Calculated properties

formula	space group	system	theory	remark	defect formation energy ΔHD,q (q = +2, EF = EV) [eV]	defect formation energy ΔHD,q (q = +1, EF = EV) [eV]	defect formation energy ΔHD,q (q = 0, EF = EV) [eV]
cristobalite-type boron phosphate	I-4	vacancy on the O sublattice, under the most favorable growth conditions for the defect	r2SCAN with HSE06 band edges	further charges may be stable	-3.76	-1.48	1.35